Simulation summary

Compound  System  Theory  E_mix (reference: ZrSnS2Se2 and ZrSnS2Te2 sheets of the same type) [meV atom⁻¹]
ordered ZrSnS2Te0.5Se1.5  two-dimensional crystal  MACE-MPA-0 (machine-learned potential)  3.004